| compound | symmetry | case | functional | remark | result |
|---|---|---|---|---|---|
| CdAg2SiS2Se2 | Fmm2 | - | optPBE-vdW | - | electron effective mass 0.13 m0 |
| Cu2ZnSnS4 (copper zinc tin sulphide) | I-4 | - | LDA | - | calculated HOMO-LUMO gap 0.070 eV |
| Fe3ZrB2 | P6/mmm | - | MS-B86bl | - | V/N 10 Å³ per atom |
| CuZnBi | F-43m | (110) surface, 6.6 Å film | PBEsol | - | specific surface energy 0.6 J m-2 |
| In5N2As2Sb | R3m | (11-20) surface, 8.0 Å film | PBEsol | - | conduction band minimum below the vacuum level 4.5 eV |
| GaIn3ScN5(100) slab | Imm2 | 3.4 Å thin film | r²SCAN+D3(BJ)-ATM | doubtful: the cells may differ in a second way, such as a distortion that only some of them made, so their differences needn't come from the stated change | VBM depth below vacuum 4.9 eV |
| In2AgSc3(110) slab | P4/mmm | 9.5 Å thin film | rMS-RPBEl | doubtful | DOS within ~0.2 eV of EF 0.907 states/eV per atom |
| VS2N3Cl2 | P-1 | neutral vacant N site (Va_N) (next to 1 S and 1 V), 32 atoms per supercell | r²SCAN+D3(BJ) | - | cell spin magnetic moment 1 Bohr magnetons; largest atomic spin magnetic moment 0.964 Bohr magnetons |
| Hf4MgN5 | I4/m | - | HSE06 | doubtful: it includes the strain energy of another functional's geometry | ΔHf -1.7 eV/atom |
| Ga3Sr2(100) slab | Fdd2 | 13.0 Å thin film | r2SCAN | - | work function 2.5 eV |
| AlCr2VB4 | Pmmm | Zr at the vanadium position (Zr_V), site fraction 1/4 | PBEsol | - | DOS within ~0.4 eV of EF 0.384 states/eV per atom |
| MnIn2TeO8 | Cmmm | Cd at the In position (Cd_In), site fraction 1/4 | optB86b-vdW+U | - | calculated largest energy gap near the Fermi level 0.288 eV; calculated HOMO-LUMO gap 0.000 eV |